GGA-PBE predicts that TiN (I4/mmm) has a lattice constant a of 3.006 Å, a lattice constant c of 4.247 Å, a density of 5.357 g/cm³, a mean distance to the nearest neighbour of 2.123 Å and a mean distance from Ti to its 6 nearest neighbours of 2.125 Å. Experiment gives TiN (Fm-3m) a density of 5.43 g/cm³ (theoretical (fully dense) value).
HSE06@PBE gives a neutral Si-on-Ge antisite (4-fold site) in Ge5SiN8 (F-43m) (28-atom cell) a calculated widest gap near the Fermi level of 2.836 eV and a calculated gap between filled and empty levels of 2.836 eV.
MACE-MPA-0 (machine-learned potential) predicts that Li2TiO3 (C2/c) has a volume of 9 Å³/atom.
HSE06@PBE gives Ga2Al3P2As3 (Cm) a calculated band gap of 2.1 eV.
GGA-PBE predicts that the (010) GeSi2N4 surface (P21/m) (4.4 Å thick layer) (remark: doubtful: it includes the strain energy of another functional's geometry) has a surface energy of 2.5 J/m2.
DFT-LDA predicts that the (110) NiSi2 surface (Fm-3m) (7.7 Å thick layer) has a work function of 4.8 eV. When NiSi2 (Fm-3m) is measured, the work function is 5.03 eV.
GGA-PBEsol predicts that As on the S site in BaS2 (C2/c) (25% As substitution) has a calculated gap between filled and empty levels of 0.000 eV.
r2SCAN meta-GGA gives a neutral Ge vacancy (site 1 of 3) in Ge3Si11 (Cm) (56-atom cell) a mean outward shift of the defect site's first shell of neighbours of -0.293 Å and a largest shift of a host atom of 0.446 Å.